First-principles data

compound & case & method & calculated bandgap energy [eV] & lab value \\
\hline
GaAsP2 & two-dimensional crystal, +1.5% uniaxial strain along a shortest lattice vector & HSE06@PBE & 1.1 & - \\
Rh2O3(II)-type In2O3 & - & HSE06@PBE & 2.4 & In2O3 (Ia-3): band gap 2.8 eV (indirect) \\